Computed values

| Compound | Case | Functional | Remark | Solution energy (taking up hexagonal Nd2O3 and giving off monoclinic HfO2) [eV per Nd] | Change on doping in the vacuum-level step (face near the dopants minus far face) [eV] |
|---|---|---|---|---|---|
| freestanding Hf$_{0.5}$Zr$_{0.5}$O$_{2}$ membrane with (-111) faces and 6 cation layers, derived from the monoclinic P21/c polymorph | Hf–Zr alternating planes, no adsorbates, 2 Nd_Hf + 1 V_O / 44 Å², dopants in the outermost cation layer | r2SCAN+rVV10 | not checked against measurements | -0.469 | -1.36 |